DFT results

At the r2SCAN meta-GGA level, Nb7N8 (space group Fm-3m) shows a calculated bandgap of 0.00 eV.